## acetylacetonate loss Rh(acac)(CO)2* → Rh(CO)2* + acac* over Rh(111) carrying a preadsorbed Al layer of 11.4 per nm², 1.57 nm² cell, acac: acetylacetonate
harmonic transition-state theory on r2SCAN+rVV10//rev-vdW-DF2 results
remark: the same calculation in rev-vdW-DF2 missed its lab check on clean surfaces' barriers; the surface itself rearranges; a bond is so stretched that an adsorbate may be little more than its pieces; it may split as it lands; the layer has a lower arrangement that the search missed; the barrier may be far too high, as the path may not begin at the reactant's lowest pose; the layer rearranges into a higher form than its reference, and a lower one may exist; the search may have missed a lower arrangement of the layer; the slab's lower magnetic state isn't used; may be too fast, as any rise to the separated fragments isn't counted
log10 of the forward rate coefficient in s⁻¹ at 200 °C: 7.6
log10 of the forward rate coefficient in s⁻¹ at 300 °C: 8.4
log10 of the forward rate coefficient in s⁻¹ at 400 °C: 9.1

## reaction CH3OH* + O* → CH3O* + OH* on Mo(110) precovered with 6.2 O per nm², 1.12 nm² cell
harmonic transition-state theory on optB88-vdW//rev-vdW-DF2 results
remark: the same calculation in rev-vdW-DF2 missed its lab check on clean surfaces' barriers
log10 of the forward rate constant in s⁻¹ at 200 °C, per site at unit coverages: 9.7
log10 of the forward rate constant in s⁻¹ at 300 °C, per site at unit coverages: 10.3
log10 of the forward rate constant in s⁻¹ at 400 °C, per site at unit coverages: 10.7
lg(k_rev/s⁻¹) at 300 °C, site-normalised, unit coverages: 6.1

## the reaction ScCl3* → ScCl2* + Cl* on Al/Sc-terminated Al3Sc(111) precovered with 5.2 C2H5 per nm², 1.16 nm² cell
harmonic transition-state theory on rev-vdW-DF2 results
remark: this method missed its lab check on clean surfaces' barriers; the saddle has no imaginary mode on a rigid slab; the layer rearranges into a higher form than its reference, and a lower one may exist; getting through the layer probably has a higher barrier; may be too fast, as any rise to the separated fragments isn't counted
log10 of the forward rate coefficient in s⁻¹ at 200 °C: 4.9
log10 of the forward rate coefficient in s⁻¹ at 300 °C: 6.1
log10 of the forward rate coefficient in s⁻¹ at 400 °C: 6.9
decadic logarithm of the reactive sticking coefficient at 300 °C in the absence of blocking by the layer: -0.7

## elementary step Al(CH3)3I* → Al(CH3)3* + I* on the Al/Cu-terminated η2-CuAl(001) surface, with cell axes ordered b < c < a
harmonic transition-state theory on RPBE//rev-vdW-DF2 results
remark: only an estimate, as no saddle converged
log10 of the forward rate coefficient in s⁻¹ at 200 °C: 9.5
log10 of the forward rate coefficient in s⁻¹ at 300 °C: 10.2
log10 of the forward rate coefficient in s⁻¹ at 400 °C: 10.7
lg(k_rev/s⁻¹) at 300 °C, site-normalised, unit coverages: 8.3